| Formula | System | Theory | Remark | Result |
|---|---|---|---|---|
| amorphous InGaZnO4 (cooled at 3 K/ps) | O atom (neighbours Ga at 1.83 Å (which has 4 O), Ga at 1.84 Å (4 O), In at 2.33 Å (4 O); 3.62 Å from the defect) at an O vacancy (charge 0; the missing O was bonded to 1 In, 1 Ga and 1 Zn; nearest metals Zn at 1.5 Å, In at 1.6 Å, Ga at 2.6 Å, Ga at 3.3 Å and In at 3.7 Å), 1 eV broadening, energy scale calibrated to ZnO's measured peak | LAK with a full core hole on r2SCAN geometries | such values missed their lab check; a learned potential made the glass | O K-edge onset energy (σ = 0.25 Mb) 532.13 eV; O K-edge XAS centroid (528–548 eV) 538.74 eV; photon energy of the 1st of 3 absorption maxima at the oxygen K edge 534.8 eV; absorption peak position E_peak at the O K edge (peak 2 of 3) 537.7 eV; energy position of peak 3 of 3 in the O K-edge absorption spectrum 543.2 eV |
| amorphous In-Ga oxide (In:Ga = 1:2) | O atom (neighbours Ga at 1.85 Å (which has 5 O), Ga at 1.93 Å (5 O), In at 2.18 Å (5 O)), defect-free, quenched sample 1, 1 eV broadening, energy scale calibrated to ZnO's measured peak | LAK with a full core hole on r2SCAN geometries | such values missed their lab check; a learned potential made the glass | O K-edge onset energy (σ = 0.25 Mb) 532.27 eV; O K-edge XAS centroid (528–548 eV) 538.66 eV; photon energy of the 1st of 3 absorption maxima at the oxygen K edge 535.0 eV; absorption peak position E_peak at the O K edge (peak 2 of 3) 540.3 eV; energy position of peak 3 of 3 in the O K-edge absorption spectrum 544.2 eV |
| amorphous InGaZnO_x (In/Ga/Zn molar ratio 2/1/3) | O atom (neighbours Zn at 1.98 Å (which has 4 O), Zn at 1.98 Å (4 O), Zn at 2.09 Å (4 O), In at 2.10 Å (5 O); 2.54 Å from the defect) at an O vacancy (charge +2; the missing O was bonded to 1 In, 1 Ga and 2 Zn; nearest metals Zn at 2.1 Å, Zn at 2.3 Å, In at 2.4 Å, Ga at 2.4 Å and Zn at 3.3 Å), broadening = 1 eV, energy calibrated to expt. ZnO peak | LAK with a full core hole on r2SCAN geometries | such values missed their lab check; a learned potential made the glass | O K-edge onset energy (σ = 0.25 Mb) 531.48 eV; O K-edge XAS centroid (528–548 eV) 538.35 eV; photon energy of the 1st of 4 absorption maxima at the oxygen K edge 533.6 eV; absorption peak position E_peak at the O K edge (peak 2 of 4) 535.3 eV; energy position of peak 3 of 4 in the O K-edge absorption spectrum 537.7 eV; energy of the 4th of 4 peaks in the oxygen K-edge X-ray absorption spectrum 541.7 eV |
| amorphous InGaZnO_x (In/Ga/Zn molar ratio 1/4/1) | O atom (neighbours Ga at 1.88 Å (which has 4 O), Ga at 1.96 Å (5 O), Ga at 2.02 Å (5 O); 2.61 Å from the defect) at an O vacancy (charge +2; the missing O was bonded to 1 In and 2 Ga; nearest metals In at 1.8 Å, Ga at 2.2 Å, Ga at 2.5 Å, In at 3.2 Å and Ga at 3.5 Å), broadening = 1 eV, energy calibrated to expt. ZnO peak | r2SCAN with half a core hole | such values missed their lab check; a learned potential made the glass; includes a lasting rearrangement of the glass | O K-edge onset energy (σ = 0.25 Mb) 532.26 eV; O K-edge XAS centroid (528–548 eV) 538.82 eV; photon energy of the 1st of 4 absorption maxima at the oxygen K edge 534.1 eV; absorption peak position E_peak at the O K edge (peak 2 of 4) 536.2 eV; energy position of peak 3 of 4 in the O K-edge absorption spectrum 539.3 eV; energy of the 4th of 4 peaks in the oxygen K-edge X-ray absorption spectrum 541.0 eV |